DFT results

When SrPtZnGa in R3m, no. 160 is calculated with DFT-PBEsol, the volume is 22 Å³ per atom.